Computed values

When La2Sc3In2N7 (R3m, no. 160) is calculated with r2SCAN, the lowest zone-centre optic mode frequency (negative when imaginary) is 44.33 1/cm.
When Sc2HgIn (Fm-3m, no. 225) is calculated with HISS, the lowest zone-centre optic mode frequency (negative when imaginary) is 94.42 1/cm.
We ran r2SCAN on AgCu8 (I4/mmm, no. 139) (biaxially strained by +2.4% in the (001) plane) and found that its lowest zone-centre optic mode frequency (negative when imaginary) is 66.11 1/cm.
When infinite-layer LaNiO2 is calculated with r2SCAN (remark: doubtful), the lowest zone-centre optic mode frequency (negative when imaginary) is 73.64 1/cm.
We ran HSE06 on Ba2LaRuO6 (R-3, no. 148) (biaxially strained by -1.5% in the (0001) plane) (remark: not the ground state) and found that its lowest zone-centre optic mode frequency (negative when imaginary) is -48.96 1/cm.
When ordered Ga0.75Al0.25P0.25As0.75 (Pmm2, no. 25) (biaxially strained by +1% in the (001) plane) is calculated with r2SCAN, the lowest zone-centre optic mode frequency (negative when imaginary) is 78.45 1/cm, the mean electronic dielectric constant ε∞ is 10.21 and the long-wavelength refractive index n∞ averaged over polarisation directions is 3.195.
When WS (I41md) (on the lattice of NbS) is calculated with PBEsol, the lowest zone-centre optic mode frequency (negative when imaginary) is -26.81 1/cm.
When PtPdAgGa (P4mm, no. 99) is calculated with PBEsol, the lowest zone-centre optic mode frequency (negative when imaginary) is 83.18 1/cm, the phonon-limited in-plane resistivity ρab at 300 K is 5.053 μΩ cm, the phonon-limited resistivity along the c axis at 300 K is 3.796 μΩ cm, the electron-phonon coupling strength λ is 0.180 and the electron MFP at 300 K is 27.79 nm.
When ordered Mg0.4Zn0.6Se0.6Te0.4 (R3m, no. 160) is calculated with MACE-MPA-0+D3(BJ) (machine-learned potential), the lowest zone-centre optic mode frequency (negative when imaginary) is 22.60 1/cm.
When MgAgGaTe3 (Cm, no. 8) is calculated with PET-OMat-S (machine-learned potential), the lowest zone-centre optic mode frequency (negative when imaginary) is 32.10 1/cm.
We ran PBEsol on Be4CdTe5 (I-4m2, no. 119) (+0.8% uniaxial strain parallel to [001]) and found that its lowest zone-centre optic mode frequency (negative when imaginary) is 39.74 1/cm.
When LiI (P-3m1) (+0.5% uniaxial strain along [1-100]) is calculated with rev-vdW-DF2, the lowest zone-centre optic mode frequency (negative when imaginary) is 47.46 1/cm.
We ran LDA on LiIrSe2 (P-3m1, no. 164) (constrained to the LiIrS2 lattice) and found that its lowest zone-centre optic mode frequency (negative when imaginary) is 188.9 1/cm.
When VPd2 (Immm, no. 71) (-2.4% uniaxial strain parallel to [001]) is calculated with MEAM (force field), the lowest zone-centre optic mode frequency (negative when imaginary) is 133.2 1/cm.
We ran PBEsol on ordered ZnSe0.25Te0.75 (Amm2, no. 38) and found that its lowest zone-centre optic mode frequency (negative when imaginary) is 41.92 1/cm.
When MgPb2S3 (Immm, no. 71) is calculated with MACE-MPA-0 (machine-learned potential), the lowest zone-centre optic mode frequency (negative when imaginary) is -108.7 1/cm.
When sodium hydrogen sulfide (NaHS) (I4/m, no. 87) is calculated with r2SCAN, the lowest zone-centre optic mode frequency (negative when imaginary) is 38.69 1/cm, the mean electronic dielectric constant ε∞ is 3.248, the long-wavelength refractive index n∞ averaged over polarisation directions is 1.802 and the birefringence (ne − no) is -0.086.
We ran r2SCAN on La6Sn3O2 (I4/mmm, no. 139) and found that its lowest zone-centre optic mode frequency (negative when imaginary) is 41.87 1/cm.
We ran PBEsol on InPS3 (Immm, no. 71) and found that its lowest zone-centre optic mode frequency (negative when imaginary) is 19.55 1/cm, its mean electronic dielectric constant ε∞ is 8.417 and its long-wavelength refractive index n∞ averaged over polarisation directions is 2.901.
When MoSi5C6 (P3m1, no. 156) is calculated with GFN1-xTB (tight binding), the lowest zone-centre optic mode frequency (negative when imaginary) is 83.00 1/cm.
When W2N (P63/mmc) (+1.6% biaxial strain in the (0001) plane, other dimensions held) is calculated with r2SCAN, the lowest zone-centre optic mode frequency (negative when imaginary) is 19.20 1/cm.
When Sc3HfAl2C2 (P3m1, no. 156) is calculated with PBEsol, the lowest zone-centre optic mode frequency (negative when imaginary) is 59.93 1/cm.
When VSnS3Se (Pm) is calculated with r²SCAN+D3(BJ), the lowest zone-centre optic mode frequency (negative when imaginary) is -124.7 1/cm.
We ran LDA on bismuth selenobromide (BiSeBr) (P21/m, no. 11) (constrained to the BiTeBr lattice) and found that its lowest zone-centre optic mode frequency (negative when imaginary) is 29.61 1/cm.
When SiBiTe3 (R-3, no. 148) is calculated with HSE06+D3(BJ), the lowest zone-centre optic mode frequency (negative when imaginary) is 31.81 1/cm.
When ordered Cd0.75Zn0.25Se0.75Te0.25 (Pm, no. 6) is calculated with PBEsol, the lowest zone-centre optic mode frequency (negative when imaginary) is 33.47 1/cm.
When InGa2AlAs4 (R3m) (on the lattice of InGa2AlP4) is calculated with r2SCAN, the lowest zone-centre optic mode frequency (negative when imaginary) is 34.70 1/cm.
When ordered Nb0.5Ta0.5W2 (Cmmm, no. 65) is calculated with PET-OMAD-S (machine-learned potential), the lowest zone-centre optic mode frequency (negative when imaginary) is 139.3 1/cm.
When copper germanium sulfide (Cu2GeS3) (Imm2, no. 44) is calculated with PBEsol, the lowest zone-centre optic mode frequency (negative when imaginary) is 68.18 1/cm, the directionally averaged lattice thermal conductivity κL at 300 K is 9.483 W m⁻¹ K⁻¹ and the κl,avg (300 K, no isotope scattering) is 9.608 W m⁻¹ K⁻¹. In experiments on Cu2GeS3 (high-temperature, F-43m), the thermal conductivity is 1.2 W/(m K) (300 K).
When Sr4PtAu (P4/mmm, no. 123) is calculated with PET-OMat-S (machine-learned potential), the lowest zone-centre optic mode frequency (negative when imaginary) is 37.97 1/cm.
We ran PBEsol on YAgS2 (P2/m, no. 10) and found that its lowest zone-centre optic mode frequency (negative when imaginary) is 55.67 1/cm, its mean electronic dielectric constant ε∞ is 7.408, its directionally averaged lattice thermal conductivity κL at 300 K is 0.934 W m⁻¹ K⁻¹, its κl,avg (300 K, no isotope scattering) is 0.935 W m⁻¹ K⁻¹ and its long-wavelength refractive index n∞ averaged over polarisation directions is 2.722.
When Ta2TiCo9 (P-3m1, no. 164) (biaxially strained by +1.5% in the (0001) plane) is calculated with PET-MAD-S 1.6 (machine-learned potential), the lowest zone-centre optic mode frequency (negative when imaginary) is 105.9 1/cm.